With PBEsol, we obtain for Cu6Si (P4/mmm) an elastic constant C33 of 183.8 GPa, an elastic constant C44 of 61.15 GPa, a Poisson's ratio (Hill average) of 0.409, a longitudinal speed of sound in a polycrystal of 4.872 km/s, a transverse speed of sound in a polycrystal of 1.914 km/s and an elastic Debye temperature of 279.4 K.
Calculations on RbKHfCl6 (I-4) with PBEsol yield an elastic constant C33 of 16.06 GPa, an elastic constant C44 of 3.60 GPa, a Poisson's ratio (Hill average) of 0.322, a longitudinal speed of sound in a polycrystal of 2.228 km/s, a transverse speed of sound in a polycrystal of 1.141 km/s and an elastic Debye temperature of 124.8 K.
Calculations on HgScAu (P-62m) with HISS yield an elastic constant C33 of 115.0 GPa, an elastic constant C44 of 41.29 GPa, a Poisson's ratio (Hill average) of 0.330, a longitudinal speed of sound in a polycrystal of 3.582 km/s, a transverse speed of sound in a polycrystal of 1.803 km/s and an elastic Debye temperature of 221.5 K.
With PBEsol, we obtain for Zr5WZn2 (I4/mmm) (lattice parameters set to Ti5WZn2 values) an elastic constant C33 of 239.5 GPa, an elastic constant C44 of 99.96 GPa, a Poisson's ratio (Hill average) of 0.381, a longitudinal speed of sound in a polycrystal of 5.516 km/s, a transverse speed of sound in a polycrystal of 2.417 km/s and an elastic Debye temperature of 325.8 K.